Computed values

compound & symmetry & case & method & result \\
\hline
RaBiO2I & Cmcm & Te substituting for I, 1 in 8 & AM05 & net magnetic moment of the simulation cell (spin only) 1 μ_B \\
TiS3 & P21/m & Co substituting for S (site 3 of 3), 1 in 24 & r2SCAN+rVV10 & net magnetic moment of the simulation cell (spin only) 1 μ_B; maximum site-projected spin moment 1.819 μ_B \\